[MS-PBEl] HfWSe2Te2 (space group P3m1): density of states within about 0.2 eV of the Fermi level = 0.293 states/eV per atom
[r2SCAN-L] cubic rhodium copper silicide (Rh2CuSi) (space group Fm-3m, #225): density of states within about 0.2 eV of the Fermi level = 0.388 states/eV per atom, mean Fermi velocity = 5.168 10⁵ m/s
[HSEsol+SOC] HfZn3 (space group P4/mmm): density of states within about 0.2 eV of the Fermi level = 0.359 states/eV per atom
[DFT-HSE06] GaAl3As2Bi2 (space group P3m1): density of states within about 0.2 eV of the Fermi level = 0.026 states/eV per atom
[MS0] Mg3Cu2In (space group P4/mmm), +1.5% biaxial strain in the (001) plane: density of states within about 0.2 eV of the Fermi level = 0.293 states/eV per atom
[PBEsol+SOC] tetragonal Zr3CuZn2 intermetallic (space group P4/mmm, #123): density of states within about 0.2 eV of the Fermi level = 0.872 states/eV per atom
[SCAN+rVV10] hexagonal hafnium zinc aluminum nitride (Hf4ZnAlN2) (space group P-6m2, #187): density of states within about 0.2 eV of the Fermi level = 0.286 states/eV per atom
[r2SCAN+D3(BJ)] tetragonal ZrNbGe2Sb2 (space group P4mm, #99), -1% (001) biaxial strain: density of states within about 0.2 eV of the Fermi level = 0.268 states/eV per atom, energy relative to the unstrained cell = 3.170 meV/atom, mean in-plane stress, positive in tension = -2.628 GPa
[DFT-HSE06] rock-salt indium(II) selenide (space group Fm-3m, #225), +0.75% (001) biaxial strain: density of states within about 0.2 eV of the Fermi level = 0.439 states/eV per atom, mean Fermi velocity = 9.172 10⁵ m/s, energy relative to the unstrained cell = 0.484 meV/atom, mean in-plane stress, positive in tension = 0.408 GPa
[TM] MoSi2-type Cr2Al: density of states within about 0.2 eV of the Fermi level = 0.832 states/eV per atom, mean Fermi velocity = 2.801 10⁵ m/s
[DFT (LDA)] rhombohedral lutetium lead iodide (Lu2PbI2) (space group R-3m, #166), -1.5% (0001) biaxial strain: density of states within about 0.2 eV of the Fermi level = 0.203 states/eV per atom
[DFT-r2SCAN] Sc3NbN4 (space group Cmmm): density of states within about 0.2 eV of the Fermi level = 0.235 states/eV per atom